Simulation summary

According to rev-vdW-DF2, migration of the H atom deeper into RuAl at its Al-terminated (100) surface (hydrogen coverage 1.4 nm⁻², from the most favorable site on the surface to the most favorable one at most 2.15 Å beneath it) (remark: not checked against measurements) has an overall activation energy (no ZPE) of 1.27 eV, a zero-point energy correction to the barrier of 0.04 eV and a pre-exponential factor k_0 of the rate coefficient at 300 °C of 6.6e+12 s⁻¹. According to RPBE on rescaled rev-vdW-DF2 geometries, migration of atomic boron into the Al-terminated (001) face of θ-phase CuAl2 (boron coverage 1.4 nm⁻², from the most favorable site on the surface to the most favorable one at most 2.15 Å beneath it) (remark: not checked against measurements) has an overall activation energy (no ZPE) of 1.00 eV. At the rev-vdW-DF2 level, inward migration of atomic oxygen at the (110) surface of copper (oxygen coverage 1.8 nm⁻², from the most favorable site on the surface to the most favorable one at most 2.15 Å beneath it) shows an overall activation energy (no ZPE) of 1.87 eV, a zero-point energy correction to the barrier of -0.02 eV and a pre-exponential factor k_0 of the rate coefficient at 300 °C of 6.9e+12 s⁻¹. At the rev-vdW-DF2 level, outward diffusion of C at the Al/Co-terminated CoAl(110) surface (1.5 C atoms/nm², from its most stable site up to 2.15 Å deep to that on the surface) (remark: not checked against measurements) shows an overall activation energy (no ZPE) of 0.63 eV, a zero-point energy correction to the barrier of -0.03 eV and a pre-exponential factor k_0 of the rate coefficient at 300 °C of 8.4e+12 s⁻¹. At the RPBE on rescaled rev-vdW-DF2 geometries level, outward migration of boron at Ru(0001) (1.7 × 10¹⁴ B atoms/cm², migration from the most favorable site 2.15–4.3 Å deep to the most favorable one no deeper than 2.15 Å) (remark: not checked against measurements) shows an overall activation energy (no ZPE) of 1.98 eV. According to rev-vdW-DF2//r2SCAN+rVV10, the etch step *Hf + *OH + HF(g) + H2O(g) → *Hf-F + H2O(g) + H2O(g) (HF turning OH into H2O, with H2O as the proton's relay) on monoclinic HfO2(001) with 7.6 bridging OH nm⁻² (A = 1.06 nm² per surface cell) (remark: not checked against measurements; a better way to the gas may need less; a lower path may exist; the barrier may be largely the molecule's release from another site) has a maximum energy climb along the path through desorption, from any state to a later one of 1.67 eV. At the r2SCAN+rVV10 level, the etch step (*O)2Si(OH)2 + HF(g) + H2O(g) → (*O)SiF(OH)2 + *OH + H2O(g) (HF breaking the Si-O back bond, with H2O as the proton's relay) on hydroxylated α-quartz SiO2(0001) surface with a geminal silanol density of 9.7 OH/nm² (A = 1.44 nm² per surface cell) (remark: this method missed its lab check on barriers; a better way to the gas may need less) shows a maximum energy climb along the path through desorption, from any state to a later one of 1.51 eV. At the HSE06-D3(BJ)//r2SCAN+rVV10 level, the etch step (*Ge)2(*SiH)GeH + O(g) → (*Ge)2(*SiH)Ge• + OH(g) (O• taking H) on H-terminated Si0.5Ge0.5(100)-(2×1) with one H per dimer atom (1.22 nm² slab model) (remark: this method missed its lab check on barriers; a spin crossing wasn't calculated; a structure isn't fully relaxed; no saddle was found; one random arrangement of the alloy; other bonds change too; semilocal DFT tends to lower or remove radicals' barriers) shows an overall activation barrier including desorption (largest uphill energy difference from any state to a later one) of 2.23 eV.